First-principles data

At the r²SCAN+D3(BJ) level, a niobium-for-molybdenum substitution (Nb_Mo) (site 3 of 3) in monoclinic WMo₃S₂Te₆ (Pm, no. 6) (sublattice concentration 1/6) shows a lattice parameter a of 6.225 Å, a b of 3.417 Å, a lattice constant c of 13.51 Å, a doped-site bond distance d_avg, averaged over the 8 nearest neighbours of 2.738 Å and a volume change per atom of 0.480 %.

According to PBEsol+DMFT, a neutral Mn-on-Y antisite in BaYMnS4 (P21/m) (28-atom cell) has a largest paramagnetic-state d-shell local moment at long times of 4.368 μB and a largest instantaneous d-shell moment m_inst of 4.431 μB.